First-principles data

(NH4)2Se2 [Amm2] was studied in r²SCAN+rVV10, where its hole effective mass along a equals 0.62 mₑ, its hole effective mass along the c axis equals 5.8 mₑ and its effective hole mass parallel to b equals 8.0 mₑ.

Within r²SCAN, Ag7NbS6 [Pc] is found to have a hole eff. mass (6° from [10−1]) of 2.2 mₑ, a mh at 25° to the (100) plane normal of 2.7 mₑ and an effective hole mass parallel to b of 3.8 mₑ.

Ba7SiO4(BO3)3Br [P63mc] was studied in r²SCAN, where its hole effective mass along the c axis equals 4.5 mₑ.

Within r²SCAN, Cu3VTe3Se [R3m] is found to have a hole effective mass mh* in the (001) plane of 0.41 mₑ and a hole effective mass along the c axis of 0.74 mₑ.